DFT results

| Compound | Space group | Case | Method | Result |
|---|---|---|---|---|
| tetragonal RuCuGa | P4/nmm | - | r2SCAN | minimum optical phonon frequency ω_min at the Γ point (imaginary modes negative) 79.27 cm-1 |
| rhombohedral ZnSb₂Se | R3m | constrained to the ZnSb₂Te lattice | rVV10 | minimum optical phonon frequency ω_min at the Γ point (imaginary modes negative) 30.74 cm-1 |
| HfZrMo4 | F-43m | - | PBEsol | minimum optical phonon frequency ω_min at the Γ point (imaginary modes negative) 139.9 cm-1 |
| rhombohedral Rb₃NbSeTe₃ | R3m | ε_biax = +2.4% in the (0001) plane | r2SCAN | minimum optical phonon frequency ω_min at the Γ point (imaginary modes negative) 31.04 cm-1; mean clamped-ion dielectric constant 4.307; directionally averaged long-wavelength refractive index 2.075 |
| rhombohedral ordered Cd₀.₅Zn₀.₅In₂O₄ | R3m | ε_biax = -0.8% in the (0001) plane | PBEsol | minimum optical phonon frequency ω_min at the Γ point (imaginary modes negative) 79.42 cm-1 |
| hexagonal KScTe₂ | P6₃/mmc | - | LDA | minimum optical phonon frequency ω_min at the Γ point (imaginary modes negative) 34.53 cm-1 |
| rhombohedral ordered Mg₀.₅Hg₀.₅S₀.₇₅Se₀.₂₅ | R3m | ε_biax = -3% in the (11-20) plane, all other strains zero | PBEsol | minimum optical phonon frequency ω_min at the Γ point (imaginary modes negative) 13.38 cm-1 |
| tetragonal ZrIr₂Zn | P4/mmm | ε_biax = -0.75% in the (110) plane | HSE12s | minimum optical phonon frequency ω_min at the Γ point (imaginary modes negative) 134.6 cm-1 |